β-Si3N4, silicon-site boron (B_Si), charge 0, spin 1/2, about Cs symmetry, nucleus: Si with 4 N at 1.73 to 1.75 Å, 4.13 Å from the atom with the most spin, mean of 2 alike
functional: DD-PBE0 on HSE06 geometries
remark: the isotropic part lacks core polarization
Fermi-contact hyperfine coupling a for silicon-29: 1.15 MHz
anisotropic ²⁹Si hyperfine constant b (A∥ = a + 2b): -0.22 MHz

zinc-blende SiGe (space group F-43m), interstitial H, an ordered alloy, charge 0, spin 1/2, about C3v symmetry, nucleus: Si with 4 Ge at 2.40 to 2.42 Å, 2.41 Å from the atom with the most spin, mean of 3 alike
functional: PBEsol on HSE06 geometries
remark: this charge is never the stable one; probably depends on the cell's size; sensitive to the k-mesh; the isotropic part lacks core polarization
Fermi-contact hyperfine coupling a for silicon-29: -1.29 MHz
anisotropic ²⁹Si hyperfine constant b (A∥ = a + 2b): -1.76 MHz

Si, niobium at an interstitial site (Nb_i), charge 0, spin 1/2, about C3v symmetry, nucleus: Si with 4 Si at 2.31 to 2.40 Å and 1 Nb at 2.52 Å, 2.52 Å from the atom with the most spin
functional: HSE06 hybrid DFT
remark: sensitive to the k-mesh; rough, as it's sensitive to the k-mesh; the isotropic part lacks core polarization
Fermi-contact hyperfine coupling a for silicon-29: 29.8 MHz
anisotropic ²⁹Si hyperfine constant b (A∥ = a + 2b): -1.39 MHz

α-quartz SiO2 (space group P3221), interstitial C, charge -1, spin 1/2, about C1 symmetry, nucleus: Si with 5 O at 1.64 to 1.84 Å, 3.01 Å from the atom with the most spin
functional: r²SCAN on HSE06 geometries
remark: the isotropic part lacks core polarization
Fermi-contact hyperfine coupling a for silicon-29: -36.9 MHz
anisotropic ²⁹Si hyperfine constant b (A∥ = a + 2b): -3.24 MHz

sinoite (Si2N2O), silicon monovacancy (V_Si), charge +1, spin 1/2, about C1 symmetry, nucleus: Si with 1 O at 1.62 Å and 3 N at 1.72 to 1.73 Å, 3.42 Å from the atom with the most spin
functional: r²SCAN on HSE06 geometries
remark: the state is in doubt; the isotropic part lacks core polarization
Fermi-contact hyperfine coupling a for silicon-29: 9.26 MHz
anisotropic ²⁹Si hyperfine constant b (A∥ = a + 2b): -0.27 MHz

4H-SiC (space group P63mc), boron at an interstitial site (B_i), 4H polytype, charge +2, spin 1/2, about C3v symmetry, nucleus: Si with 4 C at 1.87 to 1.94 Å, 2.46 Å from the atom with the most spin, mean of 3 alike
functional: HSE06 hybrid DFT
remark: the isotropic part lacks core polarization
Fermi-contact hyperfine coupling a for silicon-29: -46.9 MHz
anisotropic ²⁹Si hyperfine constant b (A∥ = a + 2b): -1.90 MHz

hafnon (HfSiO4), hafnium monovacancy (V_Hf), charge +2, spin 1, about C2 symmetry, nucleus: Si with 4 O at 1.60 to 1.70 Å, 1.7 Å from the atom with the most spin, mean of 2 alike
functional: HSE06 hybrid DFT
remark: the state is in doubt; the isotropic part lacks core polarization
Fermi-contact hyperfine coupling a for silicon-29: 15.8 MHz
anisotropic ²⁹Si hyperfine constant b (A∥ = a + 2b): -0.57 MHz

ZnO, silicon-vacancy pair (Si_Zn–V_Zn), charge +1, spin 1/2, about C1 symmetry, nucleus: Si with 4 O at 1.62 to 1.67 Å, part of the defect, 5.28 Å from the atom with the most spin
functional: HSE06 hybrid DFT
remark: the isotropic part lacks core polarization
Fermi-contact hyperfine coupling a for silicon-29: 0.09 MHz
anisotropic ²⁹Si hyperfine constant b (A∥ = a + 2b): -0.10 MHz